According to r2SCAN+rVV10, the reaction Ru(tmm)(CO)3 → Ru(tmm)(CO)2* + CO (Ru(tmm)(CO)3 = tricarbonyl(trimethylenemethane)ruthenium) at a full inhibitor layer of dichlorodimethylsilane (bound by SiMe2Cl2 + H* → SiC2H6Cl* + HCl; 2.6 per nm²), less one molecule per cell, on NH2/NH-terminated amorphous Si3N4 (4.3 NH2/nm², 4.3 NH/nm²) (1.16 nm² surface unit cell) (remark: an unconfirmed saddle; one patch of a glass that a learned potential made; the slab has a lower form) has a reacting Ru–N bond distance at the saddle point of 2.83 Å and a reacting Ru–C bond distance at the saddle point of 2.78 Å.